{"compound": "FeCo3", "space_group": "R-3m", "system": "(11-20) surface, 7.4 Å film", "method": "HISS", "net magnetic moment [μB per atom]": 2.22}
{"compound": "As2BaNiTi", "system": "slab cut parallel to the (100) plane, about 12 Å thick, with hafnium in place of the outermost titanium", "method": "DFT-PBEsol", "net magnetic moment [μB per atom]": 0.05}
{"compound": "(001) monoclinic Ba2CuO8P2 surface", "space_group": "C2/m", "system": "13.2 Å thick layer", "method": "hybrid DFT (HSE06)", "remark": "not the ground state", "net magnetic moment [μB per atom]": 0.08}
{"compound": "Ti2GaN", "system": "(11-20) film, about 9 Å thick (on the ordered crystal's own axes), with Zr for the outermost Ti", "method": "DFT-PBEsol", "net magnetic moment [μB per atom]": 0.02}
{"compound": "orthorhombic Cl2H2MnO", "space_group": "Pnma", "method": "PBEsol+U", "net magnetic moment [μB per atom]": 0.83}
{"compound": "monoclinic Fe10SiSn", "space_group": "C2/m", "method": "DFT (r2SCAN)", "net magnetic moment [μB per atom]": 2.06}
{"compound": "Mn3Sn", "space_group": "P63/mmc", "system": "(10-10) surface, 13.9 Å film", "method": "hybrid DFT (HSE06)", "net magnetic moment [μB per atom]": 2.71}
{"compound": "(110) cubic CoGaNbRh surface", "space_group": "F-43m", "system": "10.7 Å thick layer", "method": "hybrid DFT (HSE06)", "net magnetic moment [μB per atom]": 0.31}
{"compound": "(0001) rhombohedral neodymium oxyfluoride surface", "space_group": "R-3m", "system": "19.5 Å thick layer", "method": "DFT (r2SCAN)", "net magnetic moment [μB per atom]": 1.00}
{"compound": "ScTi4In5", "space_group": "P4/mmm", "system": "(110) surface, 8.5 Å film", "method": "HSE03", "remark": "doubtful", "net magnetic moment [μB per atom]": 0.53}
{"compound": "tetragonal Fe4Ir", "space_group": "I4/m", "method": "TM", "net magnetic moment [μB per atom]": 2.12}
{"compound": "orthorhombic Ag6Pd2Ru", "space_group": "Immm", "method": "DFT (r2SCAN)", "net magnetic moment [μB per atom]": 0.29}